DFT results

When In2WO6 (C2/m) is calculated with DFT (r2SCAN), the electron effective mass is 0.32 m_e.
We ran hybrid DFT (HSE06) on Be2Si2P3Bi (C2) and found that its electron effective mass is 0.23 m_e.
When Ge$_{2}$MgS$_{2}$Te (P$\bar{3}$m1) is calculated with DFT (r2SCAN), the electron effective mass is 0.23 m_e.
When Y2Zr2S7 (Fd-3m) is calculated with MS0, the electron effective mass is 0.47 m_e.